Calculated properties

tetragonal KLaTi2O6 (space group No. 123) was studied in PBE0 (remark: doubtful: it includes the strain energy of another functional's geometry), where its energy relative to the Amm2 ordering equals 25.05 meV atom⁻¹.